wurtzite LiBr by diffusion Monte Carlo on cohesion (with LDA's fixed nodes) => diffusion Monte Carlo cohesive energy 3.31 eV atom⁻¹; vs experiment: LiBr (Fm-3m): cohesive energy 149.7 kcal/mol (298 K)
Si(CN2)2 (space group Pn-3m) by diffusion Monte Carlo on cohesion (with LDA's fixed nodes) => diffusion Monte Carlo cohesive energy 5.751 eV atom⁻¹
Mg4Te3Se (space group Pm-3m) by diffusion Monte Carlo on cohesion (with LDA's fixed nodes) => diffusion Monte Carlo cohesive energy 3.11 eV atom⁻¹
SrCaSi (space group Pnma) by diffusion Monte Carlo on cohesion (with LDA's fixed nodes) => diffusion Monte Carlo cohesive energy 3.25 eV atom⁻¹
Li2SrSiSe4 (space group I-42m) by diffusion Monte Carlo on cohesion (with LDA's fixed nodes) => diffusion Monte Carlo cohesive energy 3.92 eV atom⁻¹
bromellite (BeO) by diffusion Monte Carlo on cohesion (with LDA's fixed nodes) => diffusion Monte Carlo cohesive energy 6.12 eV atom⁻¹; vs experiment: cohesive energy 281 kcal/mol, or 6.093 eV per atom
CsBrO4 (space group I4_1/amd) by diffusion Monte Carlo on cohesion (with LDA's fixed nodes) => diffusion Monte Carlo cohesive energy 2.60 eV atom⁻¹
Cs2Se (space group Pnma) by diffusion Monte Carlo on cohesion (with LDA's fixed nodes) => diffusion Monte Carlo cohesive energy 2.69 eV atom⁻¹; vs experiment: Cs2Se (phase not stated): cohesive energy 2.85 eV per atom (heats of formation)
NaLiB2N2H10 (space group P-1) by diffusion Monte Carlo on cohesion (with LDA's fixed nodes) => diffusion Monte Carlo cohesive energy 3.46 eV atom⁻¹
Rb2Na(CO3)F (space group C2) by diffusion Monte Carlo on cohesion (with LDA's fixed nodes) => diffusion Monte Carlo cohesive energy 4.60 eV atom⁻¹
As2S5 (space group Fdd2) by diffusion Monte Carlo on cohesion (with LDA's fixed nodes) => diffusion Monte Carlo cohesive energy 2.92 eV atom⁻¹
NH4CaCl3 (space group Pmc21) by diffusion Monte Carlo on cohesion (with LDA's fixed nodes) => diffusion Monte Carlo cohesive energy 3.62 eV atom⁻¹
LiSrPO4 (space group P6_1) by diffusion Monte Carlo on cohesion (with LDA's fixed nodes) => diffusion Monte Carlo cohesive energy 5.47 eV atom⁻¹
BaSr3Si4O12 (space group C2) by diffusion Monte Carlo on cohesion (with LDA's fixed nodes) => diffusion Monte Carlo cohesive energy 6.178 eV atom⁻¹
Be2TeSe (space group I-42d) by diffusion Monte Carlo on cohesion (with LDA's fixed nodes) => diffusion Monte Carlo cohesive energy 3.67 eV atom⁻¹
RbNa2YI6 (space group R3) by diffusion Monte Carlo on cohesion (with LDA's fixed nodes) => diffusion Monte Carlo cohesive energy 3.14 eV atom⁻¹
BaAl2As2O7 (space group R32) by diffusion Monte Carlo on cohesion (with LDA's fixed nodes) => diffusion Monte Carlo cohesive energy 5.45 eV atom⁻¹
B6O (space group R-3m) by diffusion Monte Carlo on cohesion (with LDA's fixed nodes) => diffusion Monte Carlo cohesive energy 6.28 eV atom⁻¹
Ba3Y2O5F2 (space group I4/mmm) by diffusion Monte Carlo on cohesion (with LDA's fixed nodes) => diffusion Monte Carlo cohesive energy 6.03 eV atom⁻¹
Ba2SiTe4 (space group P2_1/m) by diffusion Monte Carlo on cohesion (with LDA's fixed nodes) => diffusion Monte Carlo cohesive energy 3.86 eV atom⁻¹
Na2B2Se7 (space group C2/c) by diffusion Monte Carlo on cohesion (with LDA's fixed nodes) => diffusion Monte Carlo cohesive energy 3.45 eV atom⁻¹
RbOH (space group Cmc2_1) by diffusion Monte Carlo on cohesion (with LDA's fixed nodes) => diffusion Monte Carlo cohesive energy 3.40 eV atom⁻¹
LiSiBO4 (space group I-4) by diffusion Monte Carlo on cohesion (with LDA's fixed nodes) => diffusion Monte Carlo cohesive energy 6.16 eV atom⁻¹
Ba6N3Br2F (space group C2/m) by diffusion Monte Carlo on cohesion (with LDA's fixed nodes) => diffusion Monte Carlo cohesive energy 3.96 eV atom⁻¹